Within PBEsol, a neutral missing yttrium atom (next to 4 Cu and 8 Si) in CuSiY (space group Pmmm) (24-atom cell, from the pure elements) is found to have an energy of formation of 4.61 eV.

Within HSE06, a neutral missing niobium atom (next to 4 C and 2 N) in CN3Nb2Ti2 (space group P4mm) (32-atom cell, from the pure elements) (remark: doubtful: it includes the strain energy of another functional's geometry) is found to have an energy of formation of 3.71 eV.

Within HSE06, a neutral missing yttrium atom in Al2InN4Y (space group I-4) (40-atom cell, from the pure elements) (remark: doubtful: it includes the strain energy of another functional's geometry) is found to have an energy of formation of 8.96 eV.

Within HSE06, neutral interstitial oxygen in PdTa2Ti5 (space group Fmm2) (32-atom cell, from the pure elements) (remark: doubtful: it includes the strain energy of another functional's geometry) is found to have an energy of formation of -5.33 eV.

Within r2SCAN+rVV10, a neutral missing sodium atom (site 1 of 2) in F6GaNa3 (space group R-3) (30-atom cell, from the pure elements) is found to have an energy of formation of 7.15 eV.

A neutral gallium-on-iron antisite defect in Fe4Ga4Y3 (space group I-42m) (33-atom cell, from the pure elements) was studied in r²SCAN, where its energy of formation equals -0.76 eV.

Within r2SCAN+rVV10, a neutral Nb-on-Co antisite (site 4 of 4) in Mg3NbCo8 (space group P3m1) (36-atom cell, from the pure elements) (remark: doubtful: it includes the strain energy of another functional's geometry) is found to have an energy of formation of 0.76 eV.

A neutral missing bismuth atom in Ag2BiIn3 (space group Fmm2) (36-atom cell, from the pure elements) was studied in MACE-MPA-0 (machine-learned potential), where its energy of formation equals 0.42 eV.